Simulation summary

[PBEsol] Ag6Co2Ti5Zr3 [No. 107] (remark: doubtful: it relaxed to a cell whose proportions differ from the given one's by over 8%): DOS within ~0.4 eV of EF = 1.143 states/eV per atom, degree of spin polarisation around EF = 2.10 %, maximum local spin moment = 0.460 μ_B, alloy formation enthalpy from the P4/mmm parent compounds Ti4CoAg3 and Zr4CoAg3 = -2.087 meV atom⁻¹
[r2SCAN] Pt3Al [I4/mcm], Ge substituting for Pt (site 1 of 2), 4.17% Ge (remark: doubtful: the cell's symmetry or starting geometry may have kept it from a lower structure): DOS within ~0.4 eV of EF = 0.444 states/eV per atom
[r2SCAN+D3(BJ)] hexagonal tungsten carbide, Re_W, on 1 of 18 sublattice sites: DOS within ~0.4 eV of EF = 0.116 states/eV per atom
[LDA] WTaN [No. 129], Zr_Ta, on 1 of 8 sublattice sites: DOS within ~0.4 eV of EF = 0.272 states/eV per atom
[PBEsol] Mo3Ta3CN3 [No. 99], vanadium atom occupying a Mo lattice site (next to 2 N), on 1 of 12 sublattice sites: DOS within ~0.4 eV of EF = 0.440 states/eV per atom
[r2SCAN] Rh5RuY6 [No. 65]: DOS within ~0.4 eV of EF = 0.389 states/eV per atom
[SOGGA] LaRh2NiB [P2/m], Co substituting for Ni, 1 in 6: DOS within ~0.4 eV of EF = 0.272 states/eV per atom
[rev-vdW-DF2] Hf6NO [R-3], P substituting for N, 1 in 4: DOS within ~0.4 eV of EF = 0.474 states/eV per atom
[r2SCAN] WMo15 [Cmmm], neutral Mo vacancy (site 1 of 7), 32-atom cell: DOS within ~0.4 eV of EF = 0.617 states/eV per atom
[r2SCAN] Ga2PdCaGe [No. 107], B_i[0], 25 atoms per supercell: DOS within ~0.4 eV of EF = 0.237 states/eV per atom
[r2SCAN] SnVS2Se2 [No. 164], Bi_Sn, on 1 of 4 sublattice sites: DOS within ~0.4 eV of EF = 0.415 states/eV per atom, degree of spin polarisation around EF = 62.63 %, total magnetization of the cell = 4.028 μ_B, maximum local spin moment = 1.366 μ_B
[PBEsol] V3Ta2Hf2C7 [No. 160]: DOS within ~0.4 eV of EF = 0.369 states/eV per atom
[r2SCAN] Sn4AlAg3Sr2 [No. 21], Eu_Sr, on 1 of 6 sublattice sites: DOS within ~0.4 eV of EF = 0.422 states/eV per atom, degree of spin polarisation around EF = 43.76 %, total magnetization of the cell = 6.926 μ_B, maximum local spin moment = 6.536 μ_B
[HSE06] Ti6CN5 [P-3m1], B substituting for N (site 3 of 3), 1 in 20: DOS within ~0.4 eV of EF = 0.299 states/eV per atom
[rVV10] HfTe3 [P21/m], Ta substituting for Hf, 1 in 8: DOS within ~0.4 eV of EF = 0.308 states/eV per atom
[LDA] PdSnF6 [R-3]: DOS within ~0.4 eV of EF = 0.607 states/eV per atom